First-principles data

[PET-OMat-S (machine-learned potential)] Hf3VCN3 in I4mm, under biaxial strain of +1% in the (001) plane: energy relative to the unstrained structure = 3.820 meV atom⁻¹, mean in-plane normal stress in the tension-positive convention = 5.264 GPa
[PBE] ScInN2 in R-3m, uniaxial [1-100] strain of +4.5%, laterally clamped: energy relative to the unstrained structure = 24.94 meV atom⁻¹, tension-positive uniaxial stress = 14.12 GPa
[SevenNet-0 (machine-learned potential)] CdMnSSe in R3m, under biaxial strain of +2% in the (0001) plane: energy relative to the unstrained structure = 6.340 meV atom⁻¹, mean in-plane normal stress in the tension-positive convention = 2.447 GPa
[MACE-MPA-0 (machine-learned potential)] Sn2GePb5 in Pmm2, under biaxial strain of +2% in the (001) plane: energy relative to the unstrained structure = 2.145 meV atom⁻¹, mean in-plane normal stress in the tension-positive convention = 0.450 GPa
[PET-MAD-S 1.6 (machine-learned potential)] Ge3Si3N8 in Imm2, -2.25% biaxial (001) strain at constant perpendicular cell length: energy relative to the unstrained structure = 19.55 meV atom⁻¹, mean in-plane normal stress in the tension-positive convention = -16.26 GPa
[PET-OMAD-S (machine-learned potential)] Ta3AlC2 in P63/mmc, under biaxial strain of -0.75% in the (0001) plane: energy relative to the unstrained structure = 1.672 meV atom⁻¹, mean in-plane normal stress in the tension-positive convention = -2.773 GPa
[LDA] cubic GaSb, -1.5% uniaxial deformation along [111]: energy relative to the unstrained structure = 2.119 meV atom⁻¹, tension-positive uniaxial stress = -1.530 GPa
[GFN1-xTB (tight binding)] rock-salt TiN in Fm-3m, under biaxial strain of +1.5% in the (001) plane: energy relative to the unstrained structure = 5.366 meV atom⁻¹, mean in-plane normal stress in the tension-positive convention = 5.386 GPa